DFT results

Crystal	Case	Method	Remark	Result
atomic N adsorbed on 4H-SiC(0001), with one H on each top Si atom	coverage 1.02 per nm²	ωB97M-V//r2SCAN+rVV10	not checked against measurements; at best metastable, as a reacted form is lower in r2SCAN+rVV10; a bond of the surface opens	adsorption energy, negative when adsorption is favourable -1.72 eV; adsorption energy with respect to 1/2 N2(g) 3.29 eV
SiMeCl3 adsorbed on hydroxylated monoclinic ZrO2(-111), with 4.5 bridging OH per nm²	coverage 0.75 per nm², intact	RPBE-D3//r2SCAN+rVV10	not checked against measurements; partly dissociated, with a bond stretched by over 18%; at best metastable, as a reacted form is lower in r2SCAN+rVV10; a bond of the surface opens	adsorption energy, negative when adsorption is favourable -1.15 eV
EtNH2 adsorbed on hydroxylated α-Al2O3(0001), with 15.3 bridging OH per nm²	coverage 0.73 per nm², intact	HSE06-D3//r2SCAN+rVV10	not checked against measurements	adsorption energy, negative when adsorption is favourable -0.64 eV
trisilylamine adsorbed on α-cristobalite SiO2(101) with 4.9 single silanols per nm²	coverage 0.61 per nm², intact	r2SCAN+rVV10	this method missed its lab check	adsorption energy, negative when adsorption is favourable -0.50 eV
hexafluoroacetylacetone (enol) adsorbed on bare amorphous InGaZnO4	coverage 0.86 per nm², intact	ωB97M-V//r2SCAN+rVV10	not checked against measurements; one small patch, and a learned potential made the glass; at best metastable, as a reacted form is lower in r2SCAN+rVV10; a bond of the surface opens	adsorption energy, negative when adsorption is favourable -2.32 eV
CO/C54-TiSi2(001), clean surface	coverage 0.64 per nm², intact	RPBE	not checked against measurements; the thin slab distorts; the surface is metastable, as it has a lower form	adsorption energy, negative when adsorption is favourable -1.37 eV
Cl adatom on Mo(110) precovered with 5.3 Cl atoms per nm²	1.12 nm² cell	r2SCAN+rVV10//rev-vdW-DF2	the same calculation in rev-vdW-DF2 missed its lab check on clean surfaces; the layer rearranges into a higher form than its reference, and a lower one may exist	surface binding energy of the adsorbate, E_b (negative if bound) -3.99 eV; weakening of adsorption relative to the clean surface (positive if weaker) 0.58 eV
CH2CHOH adsorbed on Co(0001)	-	optB88-vdW//rev-vdW-DF2	the same calculation in rev-vdW-DF2 missed its lab check	surface binding energy of the adsorbate, E_b (negative if bound) -1.01 eV; energy of formation from CH4(g), H2O(g) and H2(g) 1.90 eV
SnCl4/Si(100) adsorption system, bare p(2×2) substrate with buckled dimers	coverage 0.85 per nm², intact	HSE06-D3//r2SCAN+rVV10	the same calculation in r2SCAN+rVV10 missed its lab check; partly dissociated, with a bond stretched by over 18%; at best metastable, as a reacted form is lower in r2SCAN+rVV10	adsorption energy, negative when adsorption is favourable -4.62 eV
Hacac on Ir(211)	Hacac: acetylacetone (enol)	rev-vdW-DF2	this method missed its lab check	surface binding energy of the adsorbate, E_b (negative if bound) -2.29 eV; energy of formation from CH4(g), H2O(g) and H2(g) 3.01 eV
SiH3Cl adsorbed on Si-terminated tetragonal MoSi2(112) precovered with 16.9 Si per nm²	1.24 nm² cell	r2SCAN+rVV10//rev-vdW-DF2	the same calculation in rev-vdW-DF2 missed its lab check on clean surfaces; the surface itself rearranges; the layer rearranges into a lower form than its reference; the layer has a lower arrangement that the search missed	surface binding energy of the adsorbate, E_b (negative if bound) -0.40 eV; weakening of adsorption relative to the clean surface (positive if weaker) -0.05 eV
H2O adsorbed on hydroxylated monoclinic HfO2(-111) with 2.3 × 10¹⁴ terminal and 2.3 × 10¹⁴ bridging OH per cm²	coverage 0.76 per nm², intact	ωB97M-V//r2SCAN+rVV10	not checked against measurements	adsorption energy, negative when adsorption is favourable -1.38 eV
NH on bare CoSi2(111) terminated by a Si-Co-Si trilayer	coverage 0.91 per nm², intact	vdW-DF2	not checked against measurements; a bond of the surface opens	adsorption energy, negative when adsorption is favourable -3.63 eV
SiH3(NiPr2)(ads) on TiN(111) with oxygen termination (1 ML, next nitrogen sites) and an H:O ratio of 1:3 in the terminating layer, H being bound to O	coverage 1.08 per nm², intact	r2SCAN+rVV10	not checked against measurements; an idealized termination	adsorption energy, negative when adsorption is favourable -0.97 eV
Rh(CH2CHCH2)3 adsorbed on Rh(211)	-	optB88-vdW//rev-vdW-DF2	the same calculation in rev-vdW-DF2 missed its lab check; some starts fell apart, so it may be short-lived	surface binding energy of the adsorbate, E_b (negative if bound) -4.16 eV; reaction energy of formation from solid rhodium, gaseous CH4 and gaseous H2 6.20 eV
adsorbed CH3CHCH2 on Si-terminated tetragonal WSi2(112)	-	optB88-vdW//rev-vdW-DF2	the same calculation in rev-vdW-DF2 missed its lab check	surface binding energy of the adsorbate, E_b (negative if bound) -1.33 eV; E_f (vs. CH4(g), H2(g)) 1.47 eV